| crystal | space group | system | method | remark | result |
|---|---|---|---|---|---|
| m-ZrO2 | - | complex formed by N on the O site and Sc on the Zr site (N_{O}–Sc_{Zr}) | HSE06 | - | binding energy of the complex for (N_{O}-Sc_{Zr})⁺¹ from N_{O}⁺² + Sc_{Zr}⁻¹ (positive means attraction) 0.69 eV; binding energy of the complex for (N_{O}-Sc_{Zr})⁻² from N_{O}⁻¹ + Sc_{Zr}⁻¹ (positive means attraction) -0.31 eV |
| monoclinic HfO2 | - | complex formed by Sc on the Hf site and the H interstitial (Sc_{Hf}–H_{i}) | HSE06 | - | binding energy of the complex for E_F at midgap (positive means attraction) 0.50 eV; binding energy of the complex for E_F at the CBM (positive means attraction) -0.13 eV; binding energy of the complex for neutral pair from neutral constituents (positive means attraction) 5.39 eV |
| alpha-quartz SiO2 | - | complex formed by Al on the Si site and the F interstitial (Al_{Si}–F_{i}) | HSE06 | Al_Si–F_i(0) can rearrange into a lower defect; Al_Si–F_i can rearrange into a lower defect; F_i can rearrange into a lower defect | binding energy of the complex for neutral pair from neutral constituents (positive means attraction) 1.54 eV |
| β-Ga2O3 | C2/m | Si on Ga's site next to interstitial O | r2SCAN | - | binding energy of the complex for (Si_{Ga}-O_{i})⁺¹ from Si_{Ga}⁺¹ + O_{i}⁰ (positive means attraction) 0.13 eV; binding energy of the complex for (Si_{Ga}-O_{i})⁻¹ from Si_{Ga}⁺¹ + O_{i}⁻² (positive means attraction) 1.01 eV |
| bixbyite In2O3 | Ia-3 | Sn on In's site next to a vacancy of In | r2SCAN | the host may rearrange around Sn_In–v_In(+1) | binding energy of the complex for (Sn_{In}-V_{In})⁺¹ from Sn_{In}⁺¹ + V_{In}⁰ (positive means attraction) 0.44 eV |
| 3C-SiC | F-43m | complex formed by O on the C site and P on the Si site (O_{C}–P_{Si}) | HSE06 | - | binding energy of the complex for E_F at the VBM (positive means attraction) -1.69 eV; binding energy of the complex for E_F at midgap (positive means attraction) -0.80 eV; binding energy of the complex for E_F at the CBM (positive means attraction) 1.07 eV; binding energy of the complex for neutral pair from neutral constituents (positive means attraction) 1.07 eV |
| gallium nitride (GaN) | - | complex formed by B on the Ga site and Sc on the Ga site (B_{Ga}–Sc_{Ga}) | r2SCAN | - | binding energy of the complex for (B_{Ga}-Sc_{Ga})⁺¹ from B_{Ga}⁺¹ + Sc_{Ga}⁰ (positive means attraction) 0.47 eV; binding energy of the complex for (B_{Ga}-Sc_{Ga})⁰ from B_{Ga}⁰ + Sc_{Ga}⁰ (positive means attraction) 0.14 eV |
| Si | - | complex formed by substitutional P and the Ni interstitial (P_{Si}–Ni_{i}) | HSE06 | - | binding energy of the complex for E_F at the VBM (positive means attraction) -0.04 eV; binding energy of the complex for E_F at midgap (positive means attraction) -0.04 eV; binding energy of the complex for E_F at the CBM (positive means attraction) -0.01 eV; binding energy of the complex for neutral pair from neutral constituents (positive means attraction) -0.01 eV |
| 2H-WSe2 | P63/mmc | complex formed by Cl on the Se site and Ta on the W site (Cl_{Se}–Ta_{W}) | r2SCAN | - | binding energy of the complex for (Cl_{Se}-Ta_{W})⁰ from Cl_{Se}⁺¹ + Ta_{W}⁻¹ (positive means attraction) 0.67 eV |
| sapphire (Al2O3) | - | complex formed by F on the O site and Zr on the Al site (F_{O}–Zr_{Al}) | HSE06 | some electrons of F_O–Zr_Al(-3) may be the host's own | binding energy of the complex for E_F at the CBM (positive means attraction) 2.76 eV |
| HfSiO4 | I41/amd | B on Si's site next to F on O's site | HSE06 | the host may rearrange around F_O(-1) | binding energy of the complex for (B_{Si}-F_{O})⁻² from B_{Si}⁻¹ + F_{O}⁻¹ (positive means attraction) -0.35 eV |
| hexagonal La2O3 | P-3m1 | complex formed by N on the O site and Sr on the La site (N_{O}–Sr_{La}) | HSE06 | the host may rearrange around N_O–Sr_La(+2); the host may rearrange around N_O(+3); N_O(+3) may not be converged | binding energy of the complex for (N_{O}-Sr_{La})⁺² from N_{O}⁺³ + Sr_{La}⁻¹ (positive means attraction) 0.73 eV |